DFT-HSE06 gives trigonal SnSr2AsF3 (P3m1) a computed least direct gap of 2.40 eV.